Computed values

formula, symmetry, system, method, remark, Bader charge of As (ground state) [e], change in the Bader charge of As (from the perfect crystal) [e]
cubic gallium(III) arsenide, -, "Bi_Ga center, charge +2, atom: As with 3 Ga at 2.48 Å and 1 Bi at 2.70 Å, 2.7 Å from the defect", r²SCAN, -, -0.54, 0.13
zinc-blende aluminum arsenide, "F-43m, No. 216", "Si_Al–V_Al complex, charge -2, atom: As with 1 Si at 2.33 Å and 2 Al at 2.46 Å, 2.3 Å from the defect", r²SCAN, leaves out electrons in basins with no nucleus, -1.35, 0.64